Simulation summary

H-covered Si0.5Ge0.5(001)-2×1, strained to the lattice of Si (−2.0%), reaction Si2H6(g) + H* → SiH3* + SiH4(g) (exchange with a surface group; the molecule's Si atom gives one of its own H atoms to the leaving group, and takes the surface's) at a surface Si atom, 2.36 nm² cell; ωB97M-V//r2SCAN+rVV10 with a CCSD(T) cluster correction (remark: not checked against measurements; one random arrangement of the alloy); adsorption energy prior to reaction, negative for binding -0.48 eV; E$_{rxn}$ (separated products vs. separated reactants) -0.35 eV; pre-desorption reaction energy, from separated reactants to adsorbed products -0.54 eV; desorption energy of the gas-phase product 0.20 eV
amorphous SiO$_{2}$ with 4.1 OH groups per square nanometer, reaction O-H* + SiH2(NHtBu)2 → O-SiH2(NHtBu)* + tBuNH2 (first ligand exchange), 1.45 nm² simulation cell; ωB97M-V//r2SCAN+rVV10 with a CCSD(T) cluster correction (remark: not checked against measurements; one patch of a glass that a learned potential made); adsorption energy prior to reaction, negative for binding -1.27 eV; E$_{rxn}$ (separated products vs. separated reactants) -0.93 eV; pre-desorption reaction energy, from separated reactants to adsorbed products -1.51 eV; desorption energy of the gas-phase product 0.58 eV
chlorine-passivated silicon (001) 2×1 surface at +3.0% strain parallel to the surface, reaction SiCl2(g) + Cl* → SiCl3* (insertion in a surface bond) at a surface Si atom, 2.51 nm² simulation cell; ωB97M-V//r2SCAN+rVV10 with a CCSD(T) cluster correction (remark: not checked against measurements); adsorption energy prior to reaction, negative for binding -0.28 eV; energy of reaction, from isolated reactants to product -1.79 eV
β-Si$_{3}$N$_{4}$(0001) with mixed NH$_{2}$ (6.0 per nm²) and NH (6.0 per nm²) termination, reaction N-Hf(NH2)2(NMe2)* + NH3 → N-Hf(NH2)3* + HNMe2 (co-reactant's ligand exchange; following N-H* + Hf(NMe2)4 → N-Hf(NMe2)3* + HNMe2 and then N-Hf(NMe2)3* + NH3 → N-Hf(NH2)(NMe2)2* + HNMe2 and then N-Hf(NH2)(NMe2)2* + NH3 → N-Hf(NH2)2(NMe2)* + HNMe2; the grafted Hf is bonded to one N, one NH and one NH2 of the surface), 1.50 nm² simulation cell; rev-vdW-DF2//r2SCAN+rVV10 (remark: not checked against measurements); adsorption energy prior to reaction, negative for binding -0.69 eV; E$_{rxn}$ (separated products vs. separated reactants) 0.22 eV; energy of reaction from isolated reactants to isolated products, at the best site identified 0.14 eV; pre-desorption reaction energy, from separated reactants to adsorbed products -0.39 eV; desorption energy of the gas-phase product 0.61 eV